DFT results

* strontium tungsten oxide (space group P2/c), (010) surface, thickness t = 5.8 Å: DFT (r2SCAN) electron affinity χ 2.15 eV
* Cu2ZnSnSe2Te2 (space group Fmm2), neutral Zn-on-Cu antisite, 32-atom cell: hybrid DFT (HSE06) DOS near E_F (about ±0.4 eV) 0.168 states/eV per atom
* ScTi2Ir9 (space group P4/mmm), Ti_Sc×, simulation box of 48 atoms: DFT (r2SCAN) average outward displacement of the defect's nearest neighbors -0.041 angstrom, largest atomic shift in the host crystal 0.044 angstrom
* Ga3AlSb3As (space group Amm2): DFT (r2SCAN) ΔH_mix relative to Ga3AlSb4 (Amm2) and Ga3AlAs4 (Amm2) 41.53 meV atom⁻¹
* Ti10AuSb5 (space group C2), neutral Sb vacancy (next to 2 Au and 8 Ti), 32-atom cell: r2SCAN+SOC DOS near E_F (about ±0.4 eV) 0.980 states/eV per atom
* FeCu3PtPd4 (space group Fmm2): EAM (force field) transverse elastic wave velocity in the polycrystal 2.040 km s⁻¹, Debye characteristic temperature from elastic data 287.4 K
* NiAgCu2 (space group R3m), (11-20) surface, thickness t = 6.6 Å: DFT (PBEsol) electron work function 4.49 eV
* Ca2Hf3O8 (space group C2/m): DFT (r2SCAN) mean atomic volume 14.0 Å^3/atom